First-principles data

compound & symmetry & functional & calculated min. direct gap [eV] \\
\hline
ordered Sc0.5In0.5N & R-3m, no. 166 & GGA-PBE & 2.294 \\
HfGeSi2O8 & Immm & HSE & 4.472 \\